DFT results

Formula  Case  Theory  Remark  Log10 of the rate of crossing the barrier in s⁻¹ (from the gas at 1 Torr, per free site, 100 °C)  Log10 of the rate of crossing the barrier in s⁻¹ (from the gas at 1 Torr, per free site, 200 °C)  Log10 of the rate of crossing the barrier in s⁻¹ (from the gas at 1 Torr, per free site, 300 °C)  Log10 of the rate of crossing the barrier in s⁻¹ (from the gas at 1 Torr, per free site, 400 °C)  Log10 of the rate constant of crossing the barrier in s⁻¹ (from the adsorbed state, 100 °C)  Log10 of the rate constant of crossing the barrier in s⁻¹ (from the adsorbed state, 200 °C)
Si(100)-(2×1) with a monolayer of hydrogen (one H on every dimerized Si)  reaction Si-H* + SiH4 → Si-SiH3* + H2 (ligand exchange on a hydrogen-ended surface), 1.18 nm² cell  transition-state theory on HSE06-D3(BJ)//r2SCAN+rVV10  not checked against measurements  -26.4  -20.1  -16.0  -13.1  -21.0  -14.0